clean α-Al₂O₃(0001), C atom (bonded to 3 F and C; one of 2 alike) of intact adsorbed hexafluoroacetylacetone (enol), coverage 0.73 × 10¹⁴ cm⁻²; HSE06 ΔSCF on r2SCAN+rVV10 geometries (remark: its lab check passed, but had no case like this; at best metastable, as a reacted form is lower; a bond of the surface opens; less sure, as electrons probably drifted into a level that the hole pulls down); core-level C 1s binding energy (from the vacuum level of the adsorbate-free surface, calibrated to one measured line): 298.31 eV
clean β-Si₃N₄(0001) slab, C atom (in C4H11NSi; bonded to 3 H and N; C-N 1.51 Å) of reacted SiMe3(NMe2) (split into C4H11NSi (on N and Si), H (on N) and CH3 (on Si)), coverage 0.67 × 10¹⁴ cm⁻²; PBEsol ΔSCF on r2SCAN+rVV10 geometries (remark: its lab check passed, but had no case like this; the surface is metastable, as it has a lower form; other products may be lower); core-level C 1s binding energy (from the vacuum level of the adsorbate-free surface, calibrated to one measured line): 291.75 eV
Si(100)-p(2×2) (clean, buckled dimers), C atom (bonded to 2 O and C, and to Si of the surface) of intact adsorbed CF3COOH, coverage 0.85 × 10¹⁴ cm⁻²; HSE06 ΔSCF on r2SCAN+rVV10 geometries (remark: at best metastable, as a reacted form is lower); core-level C 1s binding energy (from the vacuum level of the adsorbate-free surface, calibrated to one measured line): 292.36 eV
clean C54-TiSi₂(001) slab, C atom (bonded to 3 H and Si, and to Ti of the surface; one of 2 alike) of intact adsorbed SiMe3(NHSiMe3), coverage 0.64 × 10¹⁴ cm⁻²; r2SCAN ΔSCF on r2SCAN+rVV10 geometries (remark: its lab check passed, but had no case like this; the thin slab distorts; the surface is metastable, as it has a lower form; a bond of the surface opens); core-level C 1s binding energy (from the Fermi level, calibrated to one measured line): 284.67 eV
gaseous methoxo(methyl)bis(methylcyclopentadienyl)hafnium (Hf(MeCp)2Me(OMe)), C atom (bonded to 3 H and O), free gas-phase molecule; PBEsol ΔSCF on r2SCAN+rVV10 geometries (remark: its lab check passed, but lacked some of these elements); core-level C 1s binding energy (from the vacuum level, calibrated to one measured line): 291.71 eV; core-level C 1s binding-energy shift (relative to C bonded to 4 H in gaseous CH4): 0.87 eV
silylated SiO₂ (α-cristobalite, (101) face) with 2.4 –OSi(CH₃)₃ and 2.4 residual OH per nm², C atom (in C5H8O2; bonded to 2 C and O) of reacted acetylacetone (enol) (turned into C6H11O2 (with CH3 from the slab, on Si)), coverage 0.61 × 10¹⁴ cm⁻²; PBEsol ΔSCF on r2SCAN+rVV10 geometries (remark: its lab check passed, but had no case like this; one of several forms of this termination; other products may be lower); core-level C 1s binding energy (from the vacuum level of the adsorbate-free surface, calibrated to one measured line): 290.69 eV
bare TiN(100), C atom (bonded to N and 2 C; 3.3 Å above the adsorbate-free surface's top heavy atom) of intact adsorbed benzotriazole, coverage 0.86 per nm²; r2SCAN ΔSCF on r2SCAN+rVV10 geometries (remark: its lab check passed, but had no case like this); core-level C 1s binding energy (from the Fermi level, calibrated to one measured line): 286.06 eV
gaseous N,N'-di-tert-butylacetamidine (HtBu-amd), C atom (bonded to N and 3 C; C-N 1.47 Å, C-C 1.53 Å), free gas-phase molecule; RPBE ΔSCF on r2SCAN+rVV10 geometries; core-level C 1s binding energy (from the vacuum level, calibrated to one measured line): 291.37 eV; core-level C 1s binding-energy shift (relative to C bonded to 4 H in gaseous CH4): 0.53 eV
hydroxylated m-HfO₂(1̄11) slab with 2.3 singly coordinated and 2.3 bridge-bonded OH groups per nm² of surface, C atom (bonded to 3 H and Hf) of intact adsorbed Hf(MeCp)2Me(OMe), coverage 0.76 × 10¹⁴ cm⁻²; PBEsol ΔSCF on r2SCAN+rVV10 geometries (remark: its lab check passed, but had no case like this); core-level C 1s binding energy (from the vacuum level of the adsorbate-free surface, calibrated to one measured line): 287.74 eV
clean (110) surface of tungsten, C atom (bonded to H and 2 C, and to W of the surface; one of 2 alike) of intact adsorbed PhSH, coverage 0.88 × 10¹⁴ cm⁻²; r2SCAN ΔSCF on r2SCAN+rVV10 geometries (remark: its lab check passed, but had no case like this; at best metastable, as a reacted form is lower); core-level C 1s binding energy (from the Fermi level, calibrated to one measured line): 283.93 eV
bare AlN(10-10), C atom (in C2H5O; bonded to 2 H, O and C) of reacted EtOH (split into C2H5O (on Al) and H (on N)), coverage 1.08 per nm²; PBEsol ΔSCF on r2SCAN+rVV10 geometries (remark: its lab check passed, but had no case like this; other products may be lower); core-level C 1s binding energy (from the vacuum level of the adsorbate-free surface, calibrated to one measured line): 290.88 eV
Ru(0001) slab with an ordered (2×2) overlayer of O adatoms in threefold hcp positions (¼ monolayer), C atom (bonded to 3 C and Ru; one of 2 alike) of intact adsorbed Ru(EtCp)2, coverage 0.99 × 10¹⁴ cm⁻²; RPBE ΔSCF on r2SCAN+rVV10 geometries (remark: its lab check passed, but had no case like this; the hole is probably overscreened in this small cell); core-level C 1s binding energy (from the Fermi level, calibrated to one measured line): 284.78 eV
gaseous methyl isocyanide (CNMe), C atom (bonded to N), isolated molecule; RPBE ΔSCF on r2SCAN+rVV10 geometries; core-level C 1s binding energy (from the vacuum level, calibrated to one measured line): 292.12 eV; core-level C 1s binding-energy shift (relative to C bonded to 4 H in gaseous CH4): 1.28 eV
Ge(100)-p(2×2) (clean, buckled dimers), C atom (in CH3; bonded to 3 H, and to Ge of the surface) of reacted InMe3 (split into C2H6In (on Ge) and CH3 (on Ge)), coverage 0.78 × 10¹⁴ cm⁻²; PBEsol ΔSCF on r2SCAN+rVV10 geometries (remark: its lab check passed, but had no case like this; other products may be lower); core-level C 1s binding energy (from the vacuum level of the adsorbate-free surface, calibrated to one measured line): 288.60 eV
(2×2) phase of fcc-site O on Ir(111) at 1/4 ML coverage, C atom (bonded to 2 H, and to 3 Ir of the surface) of intact adsorbed CH2, coverage 0.98 × 10¹⁴ cm⁻²; r2SCAN ΔSCF on r2SCAN+rVV10 geometries (remark: partly dissociated, with a bond stretched by over 18%; at best metastable, as a reacted form is lower); core-level C 1s binding energy (from the Fermi level, calibrated to one measured line): 284.22 eV
clean (110) surface of RuAl, C atom (bonded to O and Mo, and to 2 Ru of the surface) of intact adsorbed Mo(CO)6, coverage 1.00 × 10¹⁴ cm⁻²; RPBE ΔSCF on r2SCAN+rVV10 geometries (remark: its lab check passed, but had no case like this; at best metastable, as a reacted form is lower); core-level C 1s binding energy (from the Fermi level, calibrated to one measured line): 285.41 eV
bare Mo(110), C atom (bonded to H and 2 C, and to 3 Mo of the surface) of intact adsorbed CoCp2, coverage 0.89 per nm²; r2SCAN ΔSCF on r2SCAN+rVV10 geometries (remark: its lab check passed, but had no case like this; partly dissociated, with a bond stretched by over 18%); core-level C 1s binding energy (from the Fermi level, calibrated to one measured line): 284.37 eV
gaseous 1-methoxy-2-methyl-2-propanol (Hmmp), C atom (bonded to 2 H, O and C), free gas-phase molecule; r2SCAN ΔSCF on r2SCAN+rVV10 geometries; core-level C 1s binding energy (from the vacuum level, calibrated to one measured line): 291.91 eV; core-level C 1s binding-energy shift (relative to C bonded to 4 H in gaseous CH4): 1.07 eV; initial-state part of the C 1s shift (relative to C bonded to 4 H in gaseous CH4): 1.87 eV; final-state (screening) part of the C 1s shift (relative to C bonded to 4 H in gaseous CH4): -0.80 eV
TaN(100) (cubic, clean, distorted), C atom (in C5H7O; bonded to O and 2 C) of reacted acetylacetone (enol) (split into C5H7O (on Ta) and OH (on Ta)), coverage 0.65 × 10¹⁴ cm⁻²; PBEsol ΔSCF on r2SCAN+rVV10 geometries (remark: its lab check passed, but had no case like this; the thin slab distorts; the surface is metastable, as it has a lower form; the slab is probably too thin, so it may be 0.4 eV off; other products may be lower); core-level C 1s binding energy (from the Fermi level, calibrated to one measured line): 285.23 eV
bare Co(0001), C atom (bonded to 3 H and C) of intact adsorbed acetic acid, coverage 1.19 per nm²; PBEsol ΔSCF on r2SCAN+rVV10 geometries (remark: the hole is probably overscreened in this small cell); core-level C 1s binding energy (from the Fermi level, calibrated to one measured line): 285.91 eV